First-principles data

Co on the vanadium site in alpha-V2O5 (space group Pmmn, #59) (Δμ at the growth limit of lowest defect ΔHf) was studied in r²SCAN+rVV10 with HSE06 band edges, where its defect formation energy at the valence band maximum (q = +1) equals 1.61 eV, its defect formation energy at the valence band maximum (q = 0) equals 2.88 eV, its defect formation energy at the valence band maximum (q = -1) equals 5.11 eV and its defect formation energy at the valence band maximum (q = -2) equals 7.64 eV.
Within r²SCAN+U, Eu3(SeO3)2Cl2 (space group C2, #5) is found to have a paramagnetic Curie–Weiss temperature of 2.0 K.
Within r2SCAN meta-GGA, the 193Ir Mössbauer effect in IrAu5Zn6 (space group C2/m, #12) is found to have an electric quadrupole splitting at the iridium nucleus of 0.77 mm/s, a Vzz(Ir) of 4.85 ×10²¹ V/m² and a ηQ(Ir) of 0.42.
Within HSE06 with spin–orbit coupling, AgCu2VSe4 (space group P-42m, #111) is found to have an intrinsic Seebeck coefficient along the a axis at 900 K of 600 μV K⁻¹ and an undoped thermopower at 900 K with ∇T along c of 837 μV K⁻¹.